DFT results

[r2SCAN+rVV10 with PBEsol's Born charges and ε∞] rock-salt MgO with 8 Sr for Mg in 16 formula units, one quasi-random cell, stress-free, space group P1, pseudocubic axes a ≤ b ≤ c, single domain at 0 K and fixed strain (remark: not checked against measurements; r2SCAN+rVV10 misses the rise in permittivity seen in real (Be,Mg)O films): b-axis large-signal dielectric constant κ for a ±1 MV/cm field swing = 14.8, field-induced polarization at 1 MV/cm along the b axis, for the stiffer field polarity = 1.20 μC cm⁻², dielectric energy density at 1 MV/cm applied in the less easily polarised sense of the b axis = 0.60 J/cm³, b-axis polarisation at 1 MV/cm relative to zero field (softer sense) = 1.24 μC cm⁻², energy-storage density W at E = 1 MV/cm (E ∥ b, softer polarity) = 0.62 J/cm³
[r2SCAN+rVV10] adsorbed Se atom (Se_ad) on free-standing monolayer 1T-SnSe2 (remark: not checked against measurements): binding energy of the free neutral atom to the sheet (positive if bound) = 1.80 eV
[PBE0-D3(BJ)//ωB97X-D3(BJ)] the gas-phase dissociative ionization e⁻ + SnF3I → SnF2I + F⁺ + 2 e⁻ (remark: not checked against measurements): thermochemical threshold at 0 K = 21.78 eV
[HSE06 on r2SCAN+rVV10 geometries] sphalerite-structure GaN:(Zn,Ta) with 8.33 at.% Zn and 4.17 at.% Ta relative to all cations, stress-free, one quasi-random Ga42Zn4Ta2N48 cell (remark: not checked against measurements): VBM position with the wurtzite VBM as zero, anion-aligned = 0.53 eV, E_CBM − E_CBM(wurtzite), aligned at the anions = -0.25 eV
[RPBE//rev-vdW-DF2] MoOBr bound to the silicon-terminated (10-11) face of hexagonal-phase MoSi2 (remark: the same calculation in rev-vdW-DF2 missed its lab check on binding energies): harmonic ΔG_ads at 200 °C, 10 Pa = -2.45 eV, harmonic ΔG_ads at 300 °C, 10 Pa = -2.14 eV, harmonic ΔG_ads at 400 °C, 10 Pa = -1.84 eV
[rev-vdW-DF2 with HSE06 band edges] zinc-blende GeSi (space group F-43m), interstitial Pd, with the pure elements as reservoirs (remark: a lower state may be missing; not checked against measurements): formation energy ΔE_f with the Fermi level at the center of the bandgap = 0.96 eV, most stable charge state with the Fermi level at midgap = 0.00 e
[rev-vdW-DF2] CH2C(O)CHC(CH2)O adsorbed on Ru(0001) precovered with 3.9 O per nm², 1.02 nm² cell: shortest C–Ru bond length between adsorbate and surface = 2.16 Å, shortest O–Ru bond length between adsorbate and surface = 2.04 Å, max. C-C bond length (adsorbate) = 1.47 Å, longest carbon-oxygen bond length in the adsorbate = 1.33 Å
[LAK] Mg2Ir5GaB2 (space group P4/mbm), r2SCAN structure: specific Sharvin conductance, (001) plane = 0.536 ×10¹⁵ S/m², specific Sharvin conductance, (100) plane = 0.365 ×10¹⁵ S/m², specific Sharvin conductance, (110) plane = 0.339 ×10¹⁵ S/m², specific Sharvin conductance, (101) plane = 0.528 ×10¹⁵ S/m², specific Sharvin conductance, (111) plane = 0.520 ×10¹⁵ S/m²
[rev-vdW-DF2] bare Cu(111), ordered monolayer of the phosphonic acid C6H6F9O3P (R-PO(OH)2 → RPO3H* + ½ H2, R = 1H,1H,2H,2H-perfluorohexyl), 2.6 molecules per nm², 1 per cell (remark: this kind of calculation missed its lab check; such changes were mostly too negative): work-function modification Δϕ due to the coating = -0.72 eV
[r2SCAN with a full core hole] amorphous In-Zn mixed oxide with a molar In-to-Zn ratio of 1:3, O atom (neighbours Zn at 1.98 Å (which has 4 O), In at 2.06 Å (5 O), Zn at 2.07 Å (4 O), In at 2.17 Å (5 O); 3.47 Å from the defect) at an O vacancy (charge +2; the missing O was bonded to 1 In and 3 Zn; nearest metals Zn at 1.7 Å, In at 2.0 Å, Zn at 2.6 Å, Zn at 3.1 Å and Zn at 3.2 Å) (remark: such values missed their lab check; a learned potential made the glass): O K-edge NEXAFS onset shift referenced to the same atom without the defect = -0.29 eV, E_centroid(with defect) − E_centroid(without defect) for the same atom's O K-edge absorption = 0.28 eV
[HSE06 on r2SCAN geometries] a-InGaZnO4 at a low density of 5.53 g/cm³, O atom (bonded to 1 In, 1 Ga and 2 Zn; 2.47 Å from the defect) at an O vacancy holding two H (charge 0; as two H on metals; the missing O was bonded to 4 In; nearest metals In at 2.1 Å, In at 2.3 Å, In at 2.3 Å, In at 2.5 Å and Zn at 3.5 Å) (remark: such values missed their lab check; a learned potential made the glass; the structure isn't a minimum in HSE06): NQCC C_Q for ¹⁷O = 3.49 MHz
[PBEsol on r2SCAN+rVV10 geometries] Ce_Al at the 180° (11-20) domain wall in wurtzite AlN, the armchair inversion boundary, charge +1, one defect per 107 Å² of wall (remark: not checked against measurements; uncorrected for its images' field, which can attract the wall): defect binding energy at the domain wall, where positive values favour binding = 0.114 eV, absolute difference in defect energy between the two domains = 0.000 eV
[LAK on r2SCAN geometries] amorphous Ga-Zn oxide (Ga:Zn = 5:1), Ga atom (with a share of the trapped electrons; neighbours O at 1.91, 1.91 and 1.92 Å; nearest metal Ga at 2.48 Å; 2.0 Å from the defect) at an O vacancy holding one H (charge -1; as H on metal; the missing O was bonded to 3 Ga; nearest metals Ga at 1.3 Å, Ga at 2.0 Å, Ga at 2.4 Å, Ga at 3.0 Å and Ga at 3.5 Å) (remark: such values missed their lab check; a learned potential made the glass; metals trap two of the electrons, and in HSE06 such forms are almost never as stable as charge +1; the sign means little, as η is near 1): C_Q (e²qQ/h) of ⁷¹Ga = 28.7 MHz, EFG tensor asymmetry = 0.98
[r2SCAN+rVV10] a free-standing (001) film of 4 cation layers cut from antipolar orthorhombic (Pbca) HfO2, indexed on a 10.0 × 5.2 × 5.0 Å cell, bare (remark: not checked against measurements): average cation Bader charge in cation layer 1 from the surface (averaged over both surfaces) = 2.59 e, average cation Bader charge in cation layer 2 from the surface (averaged over both surfaces) = 2.65 e
[PBE0-D3(BJ) on r2SCAN+rVV10 geometries] glassy Si4O5N2, reaction Si-O + NH3 → Si-NH2 + H-O of one molecule with one Si-O bond, mean over 3 typical bonds (remark: barely checked against measurements; a learned potential made the glass; probably about 0.2 eV too low, to judge by coupled cluster on molecules; at some sites the attacked bond doesn't fully break): reaction barrier measured from the free molecule and the empty glass = 2.20 eV, barrier height from the molecule's lowest-energy configuration adjacent to the bond = 2.22 eV
[ωB97M-V//ωB97X-D3(BJ)] the gas-phase dissociation CH2NMe2 → NMe2 + CH2, parent molecule: dimethylaminomethyl radical (remark: not checked against measurements): BDE(0 K) = 4.13 eV